First-principles data

| formula | symmetry | system | method | remark | result | experiment |
|---|---|---|---|---|---|---|
| trigonal Te | P3121 | -1% biaxial strain in the (0001) plane | LDA | - | lowest q = 0 optical phonon frequency ν_opt (minus sign if imaginary) 79.08 cm^-1 | - |
| Na3AsS3 | R3c | - | HSE06@PBE | - | theoretical band-gap energy 3.02 eV | - |
| ordered W0.5Mo0.5O3 | P4/n | - | PBE | - | theoretical band-gap energy 0.53 eV | - |
| MgGeO3 | C2/m | - | PBE | doubtful: it includes the strain energy of another functional's geometry | formation energy from the elements -2.09 eV per atom | MgGeO3 (phase not stated): formation enthalpy = -1208.3 kJ/mol (298 K) |
| CdSnSi2O6 | C2/c | +2.4% biaxial strain in the (001) plane | PBEsol | - | CBM effective mass 1.81 m_e | - |
| C15 Ir2Sr | - | - | r2SCAN | - | average volume per atom 19.1 Å^3/atom | - |
| ZnCdMg2O4 | P4mm | - | RPBE+D3+U | - | average volume per atom 11.1 Å^3/atom | - |
| ordered Sn0.5Si0.5O2 | P21 | uniaxially strained by +1.2% along [100] | HSE06@PBE | - | theoretical direct band gap 4.436 eV | - |
| hexagonal NiTe | - | -1% (0001) biaxial strain | PBEsol | - | theoretical band-gap energy 0.00 eV | - |
| Sn2YKO6 | Amm2 | - | PBEsol | - | theoretical direct band gap 2.321 eV | - |
| LiAlIr4O8 | F-43m | - | PBE | - | average volume per atom 11.3 Å^3/atom | - |
| GeSi2O6 | C222 | +1.6% strain along [001], no Poisson relaxation | PBEsol | - | average nearest-neighbor distance ⟨dNN⟩ 1.646 Å | - |
| ordered Mg0.5Zn0.5O | Pmn21 | - | PBE | - | CBM effective mass 0.26 m_e | - |
| Al2GaP2As | Imm2 | - | PBEsol | - | hole effective mass (harmonic mean over directions) 0.261 m_e | - |
| InAlGa2O6 | R3 | - | AM05 | - | theoretical band-gap energy 2.63 eV | - |
| ZrSiC2 | P63mc | - | PBE | doubtful: it includes the strain energy of another functional's geometry | formation energy from the elements -0.03 eV per atom | - |